First-principles data

The H_i[0] defect in ZrAl3-type Pd3Tl (I4/mmm) (32-atom cell, Pd-rich) was studied in BLYP (remark: doubtful: it includes the strain energy of another functional's geometry), where its defect formation energy equals 0.15 eV.

The (11-20) surface of Hg2SeTe (P3m1) (9.1 Å film) was studied in DFT (PBE), where its electron affinity χ equals 4.57 eV.

Within DFT (PBE), the O_C defect in Ge7C (P-43m) (1 in 4) is found to have a density of states within about 0.4 eV of the Fermi energy of 0.206 states/eV per atom.

BaSrHf2O6 (Cmmm) was studied in DFT-LDA (remark: doubtful: it includes the strain energy of another functional's geometry), where its heat of formation equals -3.77 eV per atom.